Calculated properties

GGA-PBEsol predicts that Sr2PtH4 (I4/mmm, no. 139) has a single-crystal elastic constant C13 of 26.93 GPa, a single-crystal elastic constant C33 of 89.51 GPa, a single-crystal elastic constant C44 of 21.88 GPa, a Hill-averaged Poisson ratio of 0.263, a longitudinal sound velocity vl (polycrystalline) of 3.640 km/s and a vt (polycrystal) of 2.065 km/s.
GGA-PBEsol predicts that CoPd3Ni4 (P4/mmm) has a single-crystal elastic constant C13 of 182.8 GPa, a single-crystal elastic constant C33 of 274.0 GPa, a single-crystal elastic constant C44 of 123.7 GPa, a maximum atom-resolved spin moment of 1.836 Bohr magnetons, a Hill-averaged Poisson ratio of 0.320 and a longitudinal sound velocity vl (polycrystalline) of 5.633 km/s.
GGA-PBEsol gives Na2LiSb (P63/mmc) a single-crystal elastic constant C13 of 7.89 GPa, a single-crystal elastic constant C33 of 49.46 GPa, a single-crystal elastic constant C44 of 13.48 GPa, a Hill-averaged Poisson ratio of 0.200, a longitudinal sound velocity vl (polycrystalline) of 4.061 km/s and a vt (polycrystal) of 2.486 km/s.
GGA-PBEsol gives AuAg2In (I4/mmm) a single-crystal elastic constant C13 of 97.45 GPa, a single-crystal elastic constant C33 of 137.1 GPa, a single-crystal elastic constant C44 of 37.17 GPa, a directionally averaged bare plasma frequency of 8.029 eV, a ħω_p,ab of 8.395 eV and a Drude ħω_p (c-axis component) of 7.242 eV.
GGA-PBEsol gives Na2AuH5 (I4mm) a single-crystal elastic constant C13 of 13.39 GPa, a single-crystal elastic constant C33 of 34.48 GPa, a single-crystal elastic constant C44 of 13.09 GPa, a Hill-averaged Poisson ratio of 0.246, a longitudinal sound velocity vl (polycrystalline) of 2.992 km/s and a vt (polycrystal) of 1.736 km/s.
GGA-PBEsol predicts that Ba2SeH2 (P-3m1, no. 164) has a single-crystal elastic constant C13 of 23.65 GPa, a single-crystal elastic constant C33 of 60.83 GPa, a single-crystal elastic constant C44 of 20.83 GPa, a Hill-averaged Poisson ratio of 0.266, a longitudinal sound velocity vl (polycrystalline) of 3.625 km/s and a vt (polycrystal) of 2.045 km/s.
GGA-PBEsol gives Al2BP2As (P3m1) a single-crystal elastic constant C13 of 50.21 GPa, a single-crystal elastic constant C33 of 217.5 GPa, a single-crystal elastic constant C44 of 46.23 GPa, a Hill-averaged Poisson ratio of 0.256, a Vickers hardness (empirical model) of 8.323 GPa and a longitudinal sound velocity vl (polycrystalline) of 7.403 km/s.
HISS gives WRuNi2 (I-4m2, no. 119) a single-crystal elastic constant C13 of 266.1 GPa, a single-crystal elastic constant C33 of 461.3 GPa, a single-crystal elastic constant C44 of 165.0 GPa, a Hill-averaged Poisson ratio of 0.321, a longitudinal sound velocity vl (polycrystalline) of 5.971 km/s and a vt (polycrystal) of 3.064 km/s.
GGA-PBEsol gives Li2PdH4 (I4/mmm, no. 139) a single-crystal elastic constant C13 of 8.11 GPa, a single-crystal elastic constant C33 of 68.49 GPa, a single-crystal elastic constant C44 of 4.72 GPa and a Hill-averaged Poisson ratio of 0.319.
GGA-PBEsol gives PbH2CdO2Cl2 (P3m1) a single-crystal elastic constant C13 of 34.63 GPa, a single-crystal elastic constant C33 of 46.55 GPa, a single-crystal elastic constant C44 of 12.94 GPa, a Hill-averaged Poisson ratio of 0.378, a longitudinal sound velocity vl (polycrystalline) of 3.299 km/s and a vt (polycrystal) of 1.463 km/s.
GGA-PBEsol predicts that PtLi2In (P4/mmm, no. 123) has a single-crystal elastic constant C13 of 49.46 GPa, a single-crystal elastic constant C33 of 62.06 GPa, a single-crystal elastic constant C44 of 42.07 GPa, a directionally averaged bare plasma frequency of 6.871 eV, a ħω_p,ab of 7.276 eV and a Drude ħω_p (c-axis component) of 5.979 eV.
HISS predicts that LaLuS2 (P4/mmm, no. 123) has a single-crystal elastic constant C13 of 27.81 GPa, a single-crystal elastic constant C33 of 238.8 GPa, a single-crystal elastic constant C44 of 22.30 GPa and a Hill-averaged Poisson ratio of 0.303.